compound & symmetry & theory & result \\
\hline
RbTiPo2 & C2/c & r2SCAN+rVV10 & average QTAIM charge of Rb 0.80 e; average QTAIM charge of Ti 1.28 e; average QTAIM charge of Po -1.04 e \\
Ga2EuSe4 & Cccm & r2SCAN+rVV10 & average QTAIM charge of Eu 1.50 e; average QTAIM charge of Ga 1.07 e; average QTAIM charge of Se -0.91 e \\
Mg3CuO4 & Cmmm & r2SCAN+U & average QTAIM charge of Cu 1.18 e; average QTAIM charge of Mg 1.75 e; average QTAIM charge of O -1.60 e \\
Cr3Rh4Ga & I4/mmm & DFT (r2SCAN) & average QTAIM charge of Cr 0.88 e; average QTAIM charge of Rh -0.77 e; average QTAIM charge of Ga 0.41 e \\
MgB12C2 & Imma & DFT (r2SCAN) & average QTAIM charge of Mg 1.74 e; average QTAIM charge of B 0.16 e; average QTAIM charge of C -1.81 e \\
Zn5PdRh2Mg2 & P4/mbm & DFT (r2SCAN) & average QTAIM charge of Mg 1.57 e; average QTAIM charge of Rh -1.42 e; average QTAIM charge of Pd -0.59 e; average QTAIM charge of Zn 0.06 e \\
BaIr2Ge2 & P21/c & DFT (r2SCAN) & average QTAIM charge of Ba 1.35 e; average QTAIM charge of Ir -0.95 e; average QTAIM charge of Ge 0.27 e \\
ScIn2F5 & C2/c & DFT (r2SCAN) & average QTAIM charge of Sc 2.25 e; average QTAIM charge of In 0.90 e; average QTAIM charge of F -0.81 e \\
Pt5NiCo6 & Immm & DFT (r2SCAN) & average QTAIM charge of Co 0.51 e; average QTAIM charge of Ni 0.10 e; average QTAIM charge of Pt -0.63 e \\
Pd2NpSi2 & I4/mmm & DFT (r2SCAN) & average QTAIM charge of Np 1.56 e; average QTAIM charge of Pd -0.74 e; average QTAIM charge of Si -0.04 e \\
Sc2Rh3Si & R-3m & DFT (r2SCAN) & average QTAIM charge of Sc 1.58 e; average QTAIM charge of Rh -1.17 e; average QTAIM charge of Si 0.36 e \\
Li2CdNpF8 & I-4 & r2SCAN+U & average QTAIM charge of Li 0.92 e; average QTAIM charge of Cd 1.55 e; average QTAIM charge of Np 2.87 e; average QTAIM charge of F -0.78 e \\
KLiMoO4·H2O & Pbca & DFT (r2SCAN) & average QTAIM charge of K 0.89 e; average QTAIM charge of Li 0.90 e; average QTAIM charge of Mo 2.70 e; average QTAIM charge of O -1.15 e; average QTAIM charge of H 0.63 e \\
Nb3BaO7N & Cm & DFT (r2SCAN) & average QTAIM charge of Ba 1.64 e; average QTAIM charge of Nb 2.76 e; average QTAIM charge of O -1.22 e; average QTAIM charge of N -1.38 e \\
AlCo4Sc5 & P4/mmm & DFT (r2SCAN) & average QTAIM charge of Sc 1.41 e; average QTAIM charge of Co -1.49 e; average QTAIM charge of Al -1.11 e \\
ZnCuF5 & P21/c & DFT (r2SCAN) & average QTAIM charge of Cu 1.78 e; average QTAIM charge of Zn 1.57 e; average QTAIM charge of F -0.67 e \\